Simulation summary

formula & space group & functional & remark & result \\
\hline
monoclinic magnesium manganese vanadium oxide (Mg$_{10}$Mn$_2$V$_3$O$_{15}$) & Cm, no. 8 & r²SCAN+U & - & maximum on-site magnetic moment 4.17 μB; energy of the lowest non-ferromagnetic order relative to the ferromagnetic state -137 meV per magnetic atom \\
trigonal scandium indium oxide (Sc$_4$In$_2$O$_9$) & P$\bar{3}$c1, no. 165 & r2SCAN & - & volume 12 Å³ per atom \\
cubic CuTl$_3$TeSe(1 1 1) surface & I2$_1$3, no. 199 & r²SCAN+rVV10 & perhaps lowered by a distortion & γ$_{surf}$ 0.2 J m⁻² \\
BaCa2(AsO4)2 & R-3 & r2SCAN & - & heat of formation -2.5 eV per atom \\
tetragonal magnesium germanium arsenide (MgGeAs$_2$) & P4$_1$2$_1$2, no. 92 & r²SCAN+rVV10 & - & density ρ 4.01 g/cm³; decomposition energy (negative if stable) 90 meV/atom; cohesive energy E$_c$ 3.27 eV per atom \\
tetragonal yttrium zinc selenide (Y$_2$Zn$_2$Se$_5$) & P$\bar{4}$m2, no. 115 & r²SCAN+rVV10 & - & theoretical E$_{gap}$ 0.8 eV \\
orthorhombic MoMnBO$_4$ & Pnma, no. 62 & r²SCAN+U & - & rigidity modulus 71 GPa; tensile modulus 186 GPa \\
NbOF & P-1 & HSE06 & - & magnetic moment 0.0 μB/atom \\
tau-Co$_{20}$Ti$_3$B$_6$ & - & r2SCAN & - & heat of formation -0.3 eV per atom \\
monoclinic PtLaPO & C2/c, no. 15 & r²SCAN+rVV10 & - & density ρ 9.09 g/cm³; decomposition energy (negative if stable) 49 meV/atom; cohesive energy E$_c$ 6.33 eV per atom; DOS at the Fermi level 0.31 per eV per atom \\
Ca4TiAs4 & P-43n & HSE06 & - & theoretical smallest valence-to-conduction band separation at the same k-point 2.06 eV; theoretical fundamental gap including spin–orbit effects 2.03 eV \\
orthorhombic intermetallic Li$_2$Co$_2$Rh$_2$Ga$_5$ & Cmcm, no. 63 & r2SCAN & the magnetic order is undecided & maximum on-site magnetic moment 1.71 μB; μ_0M_s 0.26 T; modulus of the electron spin polarization P(E$_F$) 33 %; energy of the lowest non-ferromagnetic order relative to the ferromagnetic state 1 meV per magnetic atom \\